{"formula": "orthorhombic SnGeSi2O8", "sg": "Cmmm", "xc": "GGA-PBEsol", "calculated smallest direct gap [eV]": 2.508}
{"formula": "monoclinic CuAgB2O4", "sg": "C2", "xc": "HSE06+D3", "mean distance from Ag to its 2 nearest neighbours [Å]": 2.094, "mean distance from Cu to its 2 nearest neighbours [Å]": 1.953}
{"formula": "CaPtWO6", "sg": "P312", "case": "on the lattice of SrPtWO6", "xc": "DFT-LDA", "remark": "without LO-TO splitting", "highest zone-center phonon [cm⁻¹]": 733}
{"formula": "Ta2Nb2Pt", "sg": "Cm", "case": "+2.4% uniaxial strain along [010]", "xc": "r2SCAN meta-GGA", "longest distance from Pt to its first shell of neighbours [Å]": 3.482, "mean transverse strain [%]": -0.849}
{"formula": "CsMg4P2As", "sg": "P4/mmm", "xc": "GGA-PBEsol", "volume [Å³ per atom]": 25.3}
{"formula": "tetragonal Cs2IrClBr5", "sg": "I4mm", "xc": "HSE12s", "remark": "doubtful", "calculated band gap [eV]": 1.22}
{"formula": "Sc2O2S", "sg": "C2/c", "xc": "r2SCAN meta-GGA", "transverse speed of sound in a polycrystal [km/s]": 3.720, "elastic Debye temperature [K]": 517.1}
{"formula": "monoclinic Sr2MnZnO2S2", "sg": "Cm", "xc": "r2SCAN meta-GGA", "lattice constant a [Å]": 6.816, "lattice constant b [Å]": 3.940, "lattice constant c [Å]": 11.61, "density [g/cm³]": 4.173, "mean distance to the nearest neighbour [Å]": 2.157, "β of the conventional cell [°]": 90.09}